AuGa intermetallic (P2_1/m, monoclinic)
functional: hybrid DFT (HSE06)
average DOS within approximately ±0.2 eV of the Fermi level: 0.248 states/eV per atom

TiRu2Al intermetallic (P4/mmm, tetragonal)
functional: optB88-vdW
average DOS within approximately ±0.2 eV of the Fermi level: 0.623 states/eV per atom
avg. Fermi velocity vF: 3.946 10⁵ m/s

Sc4ZrAg intermetallic (P4/mmm, tetragonal), biaxially strained by +0.8% in the (001) plane
functional: mBEEF
average DOS within approximately ±0.2 eV of the Fermi level: 1.323 states/eV per atom

silver sulfide (Ag2S3) (Immm, orthorhombic)
functional: hybrid DFT (HSE06)
average DOS within approximately ±0.2 eV of the Fermi level: 0.219 states/eV per atom

magnesium manganese iron nitride (MgMnFe2N) (P4/mmm, tetragonal)
functional: LAK
remark: doubtful: it relaxed to a cell whose proportions differ from the given one's by over 8%
average DOS within approximately ±0.2 eV of the Fermi level: 0.416 states/eV per atom
spin polarisation in the vicinity of the Fermi level: -73.94 %
largest on-site spin moment: 3.536 Bohr magnetons

Ga2SeTe2 (R-3m, rhombohedral)
functional: r²SCAN+rVV10
remark: doubtful: it relaxed to a cell whose proportions differ from the given one's by over 8%
average DOS within approximately ±0.2 eV of the Fermi level: 0.399 states/eV per atom
G_Hill: 12.34 GPa
Hill-averaged Young's modulus: 33.11 GPa
single-crystal elastic constant C11: 67.26 GPa
single-crystal elastic constant C12: 39.53 GPa
single-crystal elastic constant C13: 21.71 GPa

uranium copper phosphide (UCuP2) (I4/mmm, tetragonal)
functional: DFT (r2SCAN)
average DOS within approximately ±0.2 eV of the Fermi level: 0.645 states/eV per atom
spin polarisation in the vicinity of the Fermi level: 64.49 %
largest on-site spin moment: 2.006 Bohr magnetons

titanium selenide (Ti2Se3) (R-3m, rhombohedral)
functional: hybrid DFT (HSE06)
average DOS within approximately ±0.2 eV of the Fermi level: 0.427 states/eV per atom